DFT results

r²SCAN+U run on Ba2BiFeO6 (Fm-3m, #225) finished: electron density of states mass = 0.24 m_e, effective density of conduction states at 300 K = 3e+18 per cm³, distance to the next conduction band of its spin = 1.40 eV, hole mass = 0.69 m_e, hole density of states mass = 1.8 m_e, effective density of valence states at 300 K = 5.9e+19 per cm³
r²SCAN+rVV10 run on C11H11ClN2O4 (P21) finished: electron density of states mass = 5.7 m_e, effective density of conduction states at 300 K = 3.4e+20 per cm³, distance to the next conduction band = 0.07 eV, hole mass = 4.6 m_e, hole density of states mass = 11 m_e, effective density of valence states at 300 K = 9e+20 per cm³
DFT (r2SCAN) run on K4P2O6·4H2O (Cc, #9) finished: electron density of states mass = 0.74 m_e, effective density of conduction states at 300 K = 1.6e+19 per cm³, distance to the next conduction band = 0.79 eV, hole mass = 8.7 m_e, hole density of states mass = 13 m_e, effective density of valence states at 300 K = 1.2e+21 per cm³
DFT (r2SCAN) run on K3PbCd2F9 (P-3m1, #164) finished: electron density of states mass = 0.52 m_e, effective density of conduction states at 300 K = 9.5e+18 per cm³, distance to the next conduction band = 1.44 eV, hole mass = 1.3 m_e, hole density of states mass = 2.0 m_e, effective density of valence states at 300 K = 7.2e+19 per cm³
r²SCAN+rVV10 run on Rb2Er2PaTe6 (C2/m, #12) finished: electron density of states mass = 4.0 m_e, effective density of conduction states at 300 K = 2e+20 per cm³, distance to the next conduction band of its spin = 0.00 eV, distance to the conduction bottom of the other spin = 0.12 eV, hole density of states mass = 16 m_e, effective density of valence states at 300 K = 1.6e+21 per cm³
DFT (r2SCAN) run on La2MgTcO6 (C2/m) finished: electron density of states mass = 4.1 m_e, effective density of conduction states at 300 K = 2.1e+20 per cm³, distance to the next conduction band of its spin = 0.11 eV, hole mass = 4.1 m_e, hole density of states mass = 4.9 m_e, effective density of valence states at 300 K = 2.7e+20 per cm³
r²SCAN+rVV10 run on K2Se (Pnma, #62) finished: electron density of states mass = 0.30 m_e, effective density of conduction states at 300 K = 4.1e+18 per cm³, distance to the next conduction band = 1.40 eV, hole mass = 4.9 m_e, hole density of states mass = 6.0 m_e, effective density of valence states at 300 K = 3.7e+20 per cm³
r²SCAN+rVV10 run on RbKMnS3 (P-1, #2) finished: electron density of states mass = 2.8 m_e, effective density of conduction states at 300 K = 1.2e+20 per cm³, distance to the next conduction band of its spin = 0.07 eV, hole mass = 8.6 m_e, hole density of states mass = 7.9 m_e, effective density of valence states at 300 K = 5.6e+20 per cm³
r²SCAN+rVV10 run on Sr3Si2As4 (C2/c) finished: electron density of states mass = 0.63 m_e, effective density of conduction states at 300 K = 1.3e+19 per cm³, distance to the next conduction band = 0.89 eV, hole mass = 0.68 m_e, hole density of states mass = 0.93 m_e, effective density of valence states at 300 K = 2.2e+19 per cm³
r²SCAN+rVV10 run on C16H20CuMo6N6O22 (P-1, #2) finished: electron density of states mass = 12 m_e, effective density of conduction states at 300 K = 1.1e+21 per cm³, distance to the next conduction band of its spin = 0.79 eV, distance to the conduction bottom of the other spin = 0.80 eV, hole density of states mass = 11 m_e, effective density of valence states at 300 K = 9.5e+20 per cm³
r²SCAN+U+rVV10 run on Cs2WCl4F2 (C2/m) finished: electron density of states mass = 15 m_e, effective density of conduction states at 300 K = 1.5e+21 per cm³, distance to the next conduction band of its spin = 0.96 eV, hole mass = 21 m_e, hole density of states mass = 14 m_e, effective density of valence states at 300 K = 1.3e+21 per cm³
DFT (r2SCAN) run on Pu(BH4)3 (Fm-3c) finished: electron density of states mass = 19 m_e, effective density of conduction states at 300 K = 2e+21 per cm³, distance to the next conduction band of its spin = 0.00 eV, hole mass = 6.6 m_e, hole density of states mass = 11 m_e, effective density of valence states at 300 K = 9.4e+20 per cm³
DFT (r2SCAN) run on PaVO4F (C2/m, #12) finished: electron density of states mass = 6.6 m_e, effective density of conduction states at 300 K = 4.2e+20 per cm³, distance to the next conduction band of its spin = 0.20 eV, hole mass = 9.3 m_e, hole density of states mass = 15 m_e, effective density of valence states at 300 K = 1.5e+21 per cm³
DFT (r2SCAN) run on Rb3PaU2O9 (P-3m1, #164) finished: electron density of states mass = 17 m_e, effective density of conduction states at 300 K = 1.7e+21 per cm³, distance to the next conduction band of its spin = 0.00 eV, hole density of states mass = 37 m_e, effective density of valence states at 300 K = 5.7e+21 per cm³, distance to the next valence band of its spin = 1.59 eV
r²SCAN+rVV10 run on pyrite-type MgTe2 (Pa-3) finished: electron density of states mass = 0.53 m_e, effective density of conduction states at 300 K = 9.6e+18 per cm³, distance to the next conduction band = 0.90 eV, hole mass = 0.57 m_e, hole density of states mass = 3.1 m_e, effective density of valence states at 300 K = 1.4e+20 per cm³
DFT (r2SCAN) run on MgTaVO6 (P42nm, #102) finished: electron density of states mass = 6.0 m_e, effective density of conduction states at 300 K = 3.7e+20 per cm³, distance to the next conduction band = 0.20 eV, hole mass = 2.2 m_e, hole density of states mass = 2.3 m_e, effective density of valence states at 300 K = 8.6e+19 per cm³
DFT (r2SCAN) run on BaGaF5 (C2/c, #15) finished: electron density of states mass = 0.58 m_e, effective density of conduction states at 300 K = 1.1e+19 per cm³, distance to the next conduction band = 1.96 eV, hole mass = 7.4 m_e, hole density of states mass = 7.5 m_e, effective density of valence states at 300 K = 5.1e+20 per cm³
r²SCAN+rVV10 run on TlAg2TcCl8 (P-1, #2) finished: electron density of states mass = 3.3 m_e, effective density of conduction states at 300 K = 1.5e+20 per cm³, distance to the next conduction band of its spin = 0.38 eV, hole mass = 0.64 m_e, hole density of states mass = 1.5 m_e, effective density of valence states at 300 K = 4.8e+19 per cm³
r²SCAN+U run on NaVF3 (Pnma) finished: electron density of states mass = 0.56 m_e, effective density of conduction states at 300 K = 1.1e+19 per cm³, distance to the next conduction band of its spin = 1.15 eV, distance to the next valence band of its spin = 0.00 eV
r²SCAN+U run on Sc2VMoO6 (R3, #146) finished: electron density of states mass = 40 m_e, effective density of conduction states at 300 K = 6.3e+21 per cm³, distance to the next conduction band of its spin = 0.66 eV, hole mass = 34 m_e, hole density of states mass = 22 m_e, effective density of valence states at 300 K = 2.6e+21 per cm³
r²SCAN+rVV10 run on Cs3Na2PuCl9 (P-3m1, #164) finished: electron density of states mass = 8.2 m_e, effective density of conduction states at 300 K = 5.9e+20 per cm³, distance to the next conduction band of its spin = 0.21 eV, distance to the conduction bottom of the other spin = 1.08 eV, hole mass = 3.8 m_e, hole density of states mass = 8.7 m_e
DFT (r2SCAN) run on SrEuH2Cl2 (P4mm, #99) finished: electron density of states mass = 0.40 m_e, effective density of conduction states at 300 K = 6.3e+18 per cm³, distance to the next conduction band of its spin = 0.93 eV, distance to the conduction bottom of the other spin = 0.19 eV, hole density of states mass = 45 m_e, effective density of valence states at 300 K = 7.6e+21 per cm³
r²SCAN+U run on Rb2UF6 (Immm, #71) finished: electron density of states mass = 14 m_e, effective density of conduction states at 300 K = 1.3e+21 per cm³, distance to the next conduction band of its spin = 0.01 eV, distance to the conduction bottom of the other spin = 0.94 eV, hole mass = 21 m_e, hole density of states mass = 12 m_e
DFT (r2SCAN) run on CsHPO3F (P-1, #2) finished: electron density of states mass = 0.49 m_e, effective density of conduction states at 300 K = 8.7e+18 per cm³, distance to the next conduction band = 2.15 eV, hole mass = 9.4 m_e, hole density of states mass = 10 m_e, effective density of valence states at 300 K = 8.3e+20 per cm³
DFT (r2SCAN) run on Mg3(BO3)(OH)2F (Pm, #6) finished: electron density of states mass = 0.76 m_e, effective density of conduction states at 300 K = 1.7e+19 per cm³, distance to the next conduction band = 2.36 eV, hole mass = 48 m_e, hole density of states mass = 25 m_e, effective density of valence states at 300 K = 3.1e+21 per cm³
r²SCAN+U+rVV10 run on CsMgNiCl6 (C2, #5) finished: electron density of states mass = 11 m_e, effective density of conduction states at 300 K = 9.6e+20 per cm³, distance to the next conduction band of its spin = 1.77 eV, hole mass = 15 m_e, hole density of states mass = 12 m_e, effective density of valence states at 300 K = 1.1e+21 per cm³
r²SCAN+U run on Sr4CoSbO8 (Cmmm, #65) finished: electron density of states mass = 11 m_e, effective density of conduction states at 300 K = 9.8e+20 per cm³, distance to the next conduction band of its spin = 0.00 eV, hole mass = 6.2 m_e, hole density of states mass = 7.6 m_e, effective density of valence states at 300 K = 5.2e+20 per cm³
r²SCAN+U run on CaCu3Cr2Sb2O12 (Pn-3, #201) finished: electron density of states mass = 8.6 m_e, effective density of conduction states at 300 K = 6.3e+20 per cm³, distance to the next conduction band of its spin = 0.00 eV, distance to the conduction bottom of the other spin = 1.34 eV, hole mass = 2.4 m_e, hole density of states mass = 2.9 m_e
DFT (r2SCAN) run on K2PdC2 (P-3m1) finished: electron density of states mass = 1.0 m_e, effective density of conduction states at 300 K = 2.6e+19 per cm³, distance to the next conduction band = 1.21 eV, hole mass = 0.81 m_e, hole density of states mass = 9.8 m_e, effective density of valence states at 300 K = 7.7e+20 per cm³
r²SCAN+U run on Rb3WF6 (P4/mnc) finished: electron density of states mass = 0.32 m_e, effective density of conduction states at 300 K = 4.6e+18 per cm³, distance to the next conduction band of its spin = 1.46 eV, distance to the conduction bottom of the other spin = 0.27 eV, hole mass = 34 m_e, hole density of states mass = 22 m_e
r²SCAN+rVV10 run on Cs5AgPoO2 (P4/mmm, #123) finished: electron density of states mass = 0.64 m_e, effective density of conduction states at 300 K = 1.3e+19 per cm³, distance to the next conduction band = 1.15 eV, hole mass = 2.0 m_e, hole density of states mass = 6.7 m_e, effective density of valence states at 300 K = 4.3e+20 per cm³
r²SCAN+rVV10 run on Tl2Ce2TiS6 (C2/m, #12) finished: electron density of states mass = 6.7 m_e, effective density of conduction states at 300 K = 4.3e+20 per cm³, distance to the next conduction band of its spin = 0.02 eV, hole density of states mass = 31 m_e, effective density of valence states at 300 K = 4.4e+21 per cm³, distance to the next valence band of its spin = 1.02 eV